At the TM level, trigonal ordered Ge0.5Si2.5C (P3m1) shows an electronic density of states near the Fermi level (within about 0.2 eV) of 0.279 states/eV per atom. At the LDA level, cubic Ti2PdAg (Fm-3m) (lattice parameters set to Sc2PdAg values) shows an electronic density of states near the Fermi level (within about 0.2 eV) of 1.805 states/eV per atom, an average Fermi velocity of 2.115 10⁵ m/s, a spin polarization ratio near the Fermi energy of 3.27 % and a largest single-site spin moment (m_max) of 0.056 Bohr magnetons. At the TPSS level, cubic Rh3Sn (Pm-3m) shows an electronic density of states near the Fermi level (within about 0.2 eV) of 1.000 states/eV per atom and an average Fermi velocity of 3.322 10⁵ m/s. According to HSE06, orthorhombic TiNi (Pnma) (lattice parameters set to TiIr values) (remark: doubtful: the average over energy may be far from the value at the Fermi level itself, and can even change the other way) has an electronic density of states near the Fermi level (within about 0.2 eV) of 0.317 states/eV per atom. According to r2SCAN+SOC, hexagonal W3Ta2C5 (P-6m2) has an electronic density of states near the Fermi level (within about 0.2 eV) of 0.397 states/eV per atom. At the optB88-vdW level, hexagonal YAgAs (P-6m2) (lattice parameters set to YPdAs values) shows an electronic density of states near the Fermi level (within about 0.2 eV) of 0.562 states/eV per atom and an average Fermi velocity of 4.372 10⁵ m/s. According to HSE06, hexagonal Mn2N (P63/mmc) (4 GPa) has an electronic density of states near the Fermi level (within about 0.2 eV) of 0.483 states/eV per atom. According to r2SCAN, B11 TiAu (+1.12% shear, axes [110] and [001]) has an electronic density of states near the Fermi level (within about 0.2 eV) of 0.501 states/eV per atom, an average Fermi velocity of 4.404 10⁵ m/s, an E_strain of 0.585 meV per atom and a shearing stress (τ) of 1.017 GPa. According to MS1, hexagonal MgCuGa (P-62m) has an electronic density of states near the Fermi level (within about 0.2 eV) of 0.321 states/eV per atom. According to AM05, tetragonal TaW3 (P4/mmm) has an electronic density of states near the Fermi level (within about 0.2 eV) of 0.375 states/eV per atom and an average Fermi velocity of 7.792 10⁵ m/s. According to WC, ScNi4Cu (F-43m) (at 2 GPa) has an electronic density of states near the Fermi level (within about 0.2 eV) of 1.036 states/eV per atom. According to WC, Zr4Al3 (P6/mmm) has an electronic density of states near the Fermi level (within about 0.2 eV) of 0.586 states/eV per atom. According to HSE06, tetragonal TaCu3Al2 (P4/mmm) has an electronic density of states near the Fermi level (within about 0.2 eV) of 0.212 states/eV per atom. According to HSE06, Ti2SeS (Imma) (remark: doubtful: it relaxed to a cell whose proportions differ from the given one's by over 8%) has an electronic density of states near the Fermi level (within about 0.2 eV) of 0.438 states/eV per atom. According to MS-PBEl, trigonal Ta2W2MoN5 (P3m1) (uniaxial [0001] strain of +0.8%) has an electronic density of states near the Fermi level (within about 0.2 eV) of 0.420 states/eV per atom, an E_strain of 1.295 meV per atom and a uniaxial normal stress (compression negative) of 4.265 GPa. According to vdW-DF-cx, Ti3Sn (Pm-3m) (+1% uniaxial strain along [111], other dimensions held) has an electronic density of states near the Fermi level (within about 0.2 eV) of 1.482 states/eV per atom, an E_strain of 1.038 meV per atom and a uniaxial normal stress (compression negative) of 2.373 GPa.